First-principles data

Task: estimate the PBE result for SnWO5 in Pmc21 (+0.8% biaxial strain in the (100) plane).
Answer: effective mass of electrons 0.79 m₀

Q: What does PBE+D3(BJ) give for VAsCl in Amm2?
A: The net magnetic moment μ is 0.00 Bohr magnetons per atom.

Task: estimate the PBE result for iridium ditelluride in Pnnm.
Answer: DOS near EF (about ±0.2 eV) 0.816 states/eV per atom, arithmetic mean of the Voigt and Reuss shear moduli 36.96 GPa and Hill-averaged Young's modulus 99.05 GPa

Task: estimate the PBEsol result for Al2InGa3As6 in P31m (ε_biax = +0.8% in the (0001) plane).
Answer: unit-cell edge length a 7.054 Å, c-axis lattice parameter 6.637 Å, crystallographic density Dx 4.804 g/cm³, average nearest-neighbor distance 2.471 Å, minimum first-shell coordination distance d_min of As 2.444 Å and longest As–neighbour distance in the first coordination sphere 2.629 Å

Q: What does r2SCAN+D3(BJ) give for HfZr2TiSe8 in P2/m (+0.5% biaxial strain in the (100) plane)?
A: The unit-cell edge length a is 6.121 Å, the cell length b is 3.740 Å, the c-axis lattice parameter is 12.94 Å, the crystallographic density Dx is 5.831 g/cm³, the average nearest-neighbor distance is 2.629 Å and the minimum first-shell coordination distance d_min of Zr is 2.665 Å.

Task: estimate the rVV10 result for SnGeO2 in P4/nmm (+0.75% biaxial strain in the (001) plane).
Answer: strain along the (001) plane normal -0.544 %

Task: estimate the rev-vdW-DF2 result for WMoS2Se2 in P-6m2.
Answer: hole effective mass (harmonic mean over directions) 0.808 m₀, arithmetic mean of the Voigt and Reuss shear moduli 39.14 GPa, Hill-averaged Young's modulus 94.68 GPa, elastic modulus C11 209.1 GPa and elastic modulus C12 47.07 GPa

Task: estimate the MACE-MPA-0 (machine-learned potential) result for YMn3Nb3Ge6 in P6mm (-0.8% biaxial strain in the (0001) plane).
Answer: volume per atom 17.1 Å³ per atom